crystal & space group & case & functional & ⁶⁹Ga quadrupolar coupling constant C_Q [MHz] & Voronoi spin population of the atom [electrons] \\
\hline
wurtzite GaN & P63mc & Mn on Ga's site next to interstitial H, charge 0, spin 5/2, about C3v symmetry, nucleus: Ga with 4 N at 1.93 to 1.95 Å, 3.85 Å from the atom with the most spin, mean of 3 alike & DD-PBE0 on HSE06 geometries & 11.4 & 0.000 \\